Computed values

molybdenum disilicide [I4/mmm, #139], S at a vacancy trap on the Si sublattice, sulfur with 5 Mo and 9 Si in its coordination shell | r²SCAN | Bader charge on S: -0.88 e | sulfur atomic volume V from Bader partitioning: 14.8 Å³